ordered GaP0.2As0.8 (Cm) / r2SCAN+D4 / directional harmonic mean hole mass ⟨1/mh*⟩⁻¹ 0.143 m_0